DFT results

At the ωB97X-D3(BJ) level, the gas-phase oxygen transfer Ru(CH3)Cp(CO) + N2O → RuO(CH3)Cp(CO) + N2 shows a distance between the newly bonded Ru and O atoms in the first product of 1.78 Å, a MBO of the newly formed Ru–O bond in product 1 of 1.48 and a first product's Hirshfeld charge on ruthenium of 0.46 e.